Computed values

Within rev-vdW-DF2, the (0 1 0) facet of monoclinic TiAl₅ (space group C2/m) (t_film = 17.1 Å) (remark: doubtful: it includes the strain energy of another functional's geometry) is found to have an E_surf of 0.99 J m⁻².
Within MACE-MPA-0 (machine-learned potential), monoclinic La₂Fe₂Al₂C (space group C2/m) (remark: doubtful: it relaxed to a cell whose proportions differ from the given one's by over 8%) is found to have an enthalpy of formation of -0.31 eV/atom.
Within DFT-PBEsol, P substituting for Se (next to 1 Cd and 3 Hg) in Cd2Hg2Se3Te (space group P3m1) (1 in 12) is found to have a substitution energy E_sub of 1.27 eV.
The (0001) surface of Cu3Al (space group P63/mmc) (8.4 Å film) was studied in r²SCAN+D3(BJ)-ATM, where its E_surf equals 1.74 J m⁻².
Within rev-vdW-DF2, monoclinic Cd₄HgS₄Te (space group Cm) is found to have a calculated energy gap between occupied and unoccupied states of 0.041 eV.
Within DFT-PBEsol, the neutral Ca vacancy (5-fold site) in tetragonal Ca₅Ge₃ (space group I4/mcm) (calculated in a cell of 32 atoms) (remark: doubtful: the average over energy may be far from the value at the Fermi level itself, and can even change the other way) is found to have an electronic density of states near the Fermi level (within about 0.4 eV) of 0.564 states/eV per atom.
Within PET-OMat-S (machine-learned potential), Cr substituting for Fe (site 2 of 5) in Fe7CoB4 (space group Amm2) (1 in 21) is found to have a substitution energy E_sub of 0.21 eV.
Within DFT-r2SCAN, Pt5B2 (space group C2/c) is found to have an enthalpy of formation of -0.22 eV/atom.